Computed values

* TiMoP [P6̄2m]: DFT (r2SCAN) volumetric mass density 6.78 g/cm3, signed distance to the hull of all other phases (positive above) -117 meV/atom, energy of cohesion 5.56 eV atom⁻¹, DOS(EF) 0.34 per eV per atom
* Ba₂HfTiO₆ [Fm3̄m]: DFT-PBEsol volumetric mass density 7.40 g/cm3